formula & space group & system & experimental value & theory & calculated VBM–CBM gap [eV] \\
\hline
Ba$_{2}$Cu$_{2}$AsSbF$_{2}$ & P4mm & +1.2% (001) biaxial strain & - & HSE06 & 0.0 \\
CsAgC$_{2}$ & P4$_{2}$/mmc & - & - & TM & 2.3 \\
TaCr$_{2}$BC & Pmc2$_{1}$ & constrained to the TaMo$_{2}$BC lattice & - & r2SCAN & 0.0 \\
Ca2Cu2Cr2TeS5 & Pm & - & - & PBEsol+SOC & 0.2 \\
ordered MgSb$_{0.5}$As$_{1.5}$ & Cmc2$_{1}$ & pressure: 1 GPa & - & HSE06 & 1.2 \\
TiSn$_{2}$S$_{6}$ & R-3 & - & - & OFR2 & 0.2 \\
Fe3Ni2 & P4/mmm & +1.6% uniaxial strain along [100], other dimensions held & - & HSE06 & 0.0 \\
FePt$_{2}$Ga & I4/mmm & - & - & LDA & 0.0 \\
wolframite-type iron vanadate & P2/c & - & FeVO4 (phase I, P-1): band gap 2.1 eV & PBEsol & 0.0 \\
CrCl6 & P-31m & on the lattice of MoCl6 & - & rev-vdW-DF2 & 0.0 \\
PtZn3 & I4/mmm & - & - & OFR2 & 0.0 \\
Pd$_{2}$AuSn & Pmmm & - & - & r2SCAN & 0.0 \\